{"compound": "reconstructed hydroxylated tetragonal SrTiO3(001) with SrO termination, μ2-OH bridging two Sr plus lattice OH, after substitution of 1.7 OH/nm² by Br", "system": "surface area of 1.21 nm² per cell", "method": "r2SCAN+rVV10", "q_Sr from Bader analysis before modification, averaged over surface Sr that will bond to 1 added Br [e]": 1.63, "post-modification mean Bader charge of surface Sr bound to 1 added Br [e]": 1.62, "initial mean bond distance to back-bonded O neighbors, intact bonds, for surface Sr that takes up 1 added Br [Å]": 2.613, "avg. Sr-O back bond length, modified surface, intact bonds, surface Sr with 1 added Br [Å]": 2.598}
{"compound": "clean InN(10-10) surface", "system": "reaction N2H4(g) → N2H3* + H* (dissociative adsorption; N2H3 goes to the In atom and H to the N atom) at two top atoms that face each other across a trough (bare In and bare N), A = 1.61 nm² per surface cell", "method": "r2SCAN+rVV10", "d(N-In) of the new bond, product [Å]": 2.18, "d(H-N) of the new bond, product [Å]": 1.02}
{"compound": "amorphous In-Ga-Zn oxide (In:Ga:Zn = 2:3:1)", "system": "O vacancy (charge +1; the missing O was bonded to 1 In, 1 Ga and 1 Zn; nearest metals In at 1.9 Å, Zn at 2.3 Å, Ga at 2.6 Å, In at 3.0 Å and In at 3.2 Å)", "method": "DFT-HSE06", "remark": "not checked against measurements; a learned potential made the glass", "energy relative to the average of the two neighboring charge states (positive if this form is never stable) [eV]": 0.96}
{"compound": "beta-Si3N4", "space_group": "P63/m", "system": "complex of germanium at the silicon position and magnesium at the silicon position (Ge_Si–Mg_Si), charge -1, spin 1/2, about Cs symmetry, nucleus: Si with 4 N at 1.72 to 1.74 Å, 3.41 Å from the atom with the most spin, mean of 2 alike", "method": "DFT-HSE06", "spin-up minus spin-down electron count in the atom's Voronoi cell [electrons]": 0.000, "site-projected net spin of p character (PAW sphere) [electrons]": -0.001, "d-orbital spin population in the atom's PAW sphere [electrons]": 0.001}
{"compound": "reaction Rh(cod)(Cp)* → Rh(Cp)* + cod* on Rh(111) precovered with 7.6 CO per nm²", "system": "1.57 nm² cell, cod: 1,5-cyclooctadiene", "method": "r2SCAN+rVV10//rev-vdW-DF2", "remark": "the same calculation in rev-vdW-DF2 missed its lab check on clean surfaces' barriers; the barrier may be too high, as the path starts above the reactants' lowest state; DFT didn't follow the whole path; the slab's lower magnetic state isn't used", "E_a from the adsorbed reactant [eV]": 2.29}
{"compound": "amorphous Ga-Zn oxide (Ga:Zn = 2:1)", "system": "Ga atom (with a share of the trapped electrons; neighbours O at 1.89, 1.89 and 1.94 Å; nearest metal Ga at 2.43 Å; 1.22 Å from the defect) at an O vacancy holding one H (charge -1; as H on metal; the missing O was bonded to 3 Ga; nearest metals Ga at 1.2 Å, Ga at 1.8 Å, Ga at 2.8 Å, Ga at 2.9 Å and Zn at 3.5 Å)", "method": "r2SCAN ΔSCF", "remark": "not checked against measurements; a learned potential made the glass; metals trap two of the electrons; without the cell's charged background, about 0.2 eV higher per unit of positive charge", "core-electron binding energy shift ΔCEBE of Ga 2p from the Ga mean in the defect-free film [eV]": -0.45}
{"compound": "β-ZrF4(100) with one added ZrF4 unit", "system": "ligand transfer F* + Zn(C2H5)2 → C2H5* + ZnF(C2H5), which hands C2H5 to the added Zr atom (originally bonded to 6 F), 1.54 nm² cell", "method": "rev-vdW-DF2//r2SCAN+rVV10", "remark": "not checked against measurements", "adsorption energy before reaction (negative if bound) [eV]": -0.54, "reaction energy with products still adsorbed, relative to the separated reactants [eV]": -0.37, "reaction energy from the separated reactants to the separated products, in the surface's lowest form found [eV]": 0.80}
{"compound": "hexagonal La2O3", "space_group": "P-3m1", "system": "zirconium at the lanthanum position (Zr_La), charge 0, spin 1/2, about Cs symmetry, nucleus: O with 1 Zr at 2.17 Å and 3 La at 2.47 to 2.59 Å, 2.17 Å from the atom with the most spin", "method": "r2SCAN on HSE06 geometries", "remark": "this charge is never the stable one; in a test radical the isotropic part was over 25% off the all-electron value", "¹⁷O isotropic hyperfine coupling constant [MHz]": -12.0, "¹⁷O anisotropic hfi parameter (A∥ − a)/2 [MHz]": -1.52}
{"compound": "monoclinic HfO2", "system": "complex of lutetium at the hafnium position and zirconium at the hafnium position (Lu_Hf–Zr_Hf), charge 0, spin 1/2, about C1 symmetry, nucleus: Lu with 7 O at 2.14 to 2.33 Å, part of the defect, 2.25 Å from the atom with the most spin", "method": "DFT-HSE06", "remark": "the isotropic part lacks core polarization", "¹⁷⁵Lu isotropic hyperfine coupling constant A_iso [MHz]": -32.5, "anisotropic ¹⁷⁵Lu hyperfine constant b (A∥ = a + 2b) [MHz]": -1.05}
{"compound": "GaP", "system": "complex of magnesium at the gallium position and oxygen at the phosphorus position (Mg_Ga–O_P), charge -2, Cs symmetry, atom: the defect's O, with 2 Ga and 1 Mg as neighbours", "method": "DFT-r2SCAN", "on-site force constant along the stiffest axis (all other atoms fixed) [eV/Å²]": 16.9, "middle eigenvalue of the on-site force-constant matrix with all other atoms held fixed [eV/Å²]": 11.8, "on-site IFC (softest axis, other atoms fixed) [eV/Å²]": 2.79}
{"compound": "GaN", "system": "complex of lithium at the gallium position and a lithium interstitial (Li_Ga–Li_i), charge +1, spin 1, about Cs symmetry, nucleus: Li with 4 N at 1.96 to 2.15 Å, 1 Li at 2.09 Å and 3 Ga at 2.48 to 2.51 Å, part of the defect, 2.0 Å from the atom with the most spin", "method": "DFT-HSE06", "A(⁷Li) principal value (smallest in magnitude) [MHz]": 4.40, "⁷Li principal hyperfine coupling constant of intermediate magnitude [MHz]": 5.43, "⁷Li principal hyperfine coupling constant of largest magnitude [MHz]": 11.2}
{"compound": "amorphous-phase Ga2O3", "system": "Ga atom (bonded to 4 O; 2.85 Å from the defect) at an O vacancy holding one H (charge +1; as H on metal; the missing O was bonded to 3 Ga; nearest metals Ga at 1.7 Å, Ga at 1.9 Å, Ga at 2.8 Å, Ga at 2.9 Å and Ga at 3.2 Å)", "method": "LAK on r2SCAN geometries", "remark": "such values missed their lab check; a learned potential made the glass", "⁷¹Ga quadrupolar coupling constant C_Q [MHz]": 35.6}
{"compound": "reaction TiO(CH3CH(CH3)O)2* → Ti(CH3CH(CH3)O)2* + O* on N/Ti-terminated TiN(100)", "method": "r2SCAN+rVV10//rev-vdW-DF2", "remark": "the same calculation in rev-vdW-DF2 missed its lab check", "E_a from the adsorbed reactant [eV]": 2.74}
{"compound": "amorphous Al2O3 with a surface OH density of 7.2 nm⁻²", "system": "O atom (bonded to C and Si; accepting an H bond from N, accepting an H bond from O) of intact adsorbed (3-aminopropyl)triethoxysilane, surface coverage 0.45 nm⁻²", "method": "r2SCAN ΔSCF on r2SCAN+rVV10 geometries", "remark": "its lab check passed, but had no case like this; one small patch, and a learned potential made the glass; the surface is metastable, as it has a lower form", "O 1s core-level binding energy (CLBE, from the surface's pre-adsorption vacuum level, aligned to one measured peak) [eV]": 537.66, "ΔBE(O 1s) vs. the substrate peak [eV]": 1.63, "initial-state contribution to the substrate-referenced oxygen 1s binding-energy shift [eV]": 1.28, "final-state term of ΔE_B(O 1s) relative to the substrate peak [eV]": 0.35}
{"compound": "wurtzite-type AlN with yttrium substituted on 8.33% of the cation sites", "system": "film orientation (0001), -2% biaxial strain, single quasi-random Al44Y4N48 supercell, lowest unconstrained path located for switching 48 formula units", "method": "HSE06 on r2SCAN+rVV10 geometries", "calculated band gap (at the transition state) [eV]": 4.54}
{"compound": "hydroxylated α-cristobalite SiO2(101) (single silanols, 4.9 OH/nm²)", "system": "band of the bend of CH bonded to two C and Ir (mixed with the C-C stretch of CH bonded to two C and Ir; scissor of CH2 bonded to two C; the highest in wavenumber of 8 such; one mode per cell) at the reacting site after the step O-H* + Ir(EtCp)(cod) → O-Ir(cod)* + EtCpH (cod = 1,5-cyclooctadiene), in-plane cell area of 1.6 nm²", "method": "r2SCAN+rVV10", "remark": "not checked against measurements; the product may have lower forms", "IR band intensity per simulation cell (electric field along the surface normal) [km/mol]": 0.0}